crystal; case; functional; remark; ε(+1/0) − E_VBM, a-Al2O3 [eV]
O vacancy with added F near the amorphous Al2O3/amorphous SiO2 interface; in the amorphous Al2O3, 0.6 Å away from interface 1; HISS; "one site in one model; a metastable level in HSE06; the glass itself may hold the carrier; includes a wider rearrangement of the stack; an unsure charge correction; the same calculation in HSE06 missed its lab check"; 6.44